[HSE06] Ti2AgCuAl2 (space group No. 187): calculated band gap = 0.0 eV
[WC] Y2AuPd (space group No. 225), fixed Y2RhPd cell: calculated band gap = 0.0 eV